Formula  Space group  System  Functional  Remark  Result  measured
M-Nb2O5  I4/mmm  +2% uniaxial strain along [110], other dimensions held  DFT-HSE06  -  mean distance to the nearest neighbour 1.851 Å; shortest distance from O to its first shell of neighbours 1.760 Å; longest distance from O to its first shell of neighbours 2.016 Å  -
PbSnTe<sub>2</sub>  P-1, #2  P-1 ordering  r2SCAN+rVV10  doubtful: it includes the strain energy of another functional's geometry  formation energy -0.35 eV/atom  -
KScSe2  P4/mbm  -  DFT-PBEsol  doubtful: the cell is unstable against strain in DFT  elastic constant C11 48.26 GPa; elastic constant C12 4.56 GPa; elastic constant C13 2.92 GPa; elastic constant C33 110.6 GPa; elastic constant C44 -5.74 GPa  -
lead monosulfide  Cmcm, #63  at 8 gigapascals  DFT-HSE06  -  onset of strong absorption (10 per μm) 2.070 eV; reflectance at 589 nm 43.72 %; refractive index at 589 nm 4.847; extinction coefficient at 589 nm 0.509; refractive index at 193 nm 1.344; extinction coefficient at 193 nm 2.294  PbS (Fm-3m) at ambient pressure: refractive index 4.1 (bulk)
MoVPt2S8  P2  -  r2SCAN+rVV10  -  volume 18.8 Å³/atom  -
AsSO  I4/mmm, #139  -  DFT-HSE06  doubtful: it includes the strain energy of another functional's geometry  formation energy -0.25 eV/atom  -
Ce2LiCuO2S2  P21/m  -  SevenNet-l3i5 (machine-learned potential)  without LO-TO splitting  highest zone-center phonon 406 cm-1  -
CaPtInSn  Cmc2<sub>1</sub>, #36  at 2 gigapascals  DFT-PBEsol  -  bulk modulus 88 GPa  -
Hf<sub>2</sub>SnSe<sub>6</sub>  C2/m, #12  lattice fixed to that of Ti<sub>2</sub>SnSe<sub>6</sub>  DFT-HSE06  -  calculated band gap 0.76 eV  -
Au<sub>2</sub>CdSiSe<sub>4</sub>  Pmn2<sub>1</sub>, #31  -  DFT (LDA)  doubtful  hole mass (harmonic mean over directions) 0.605 m_e  -
RbKOsO2F4  Cm  at 16 GPa  DFT-HSE06  -  volume 12.5 Å³/atom  -
Ti<sub>3</sub>HfC<sub>4</sub>  Cmmm, #65  (001) in-plane biaxial strain of -2%  DFT-r2SCAN  -  longest distance from C to its first shell of neighbours 2.236 Å; strain normal to the (001) plane 1.075 %  -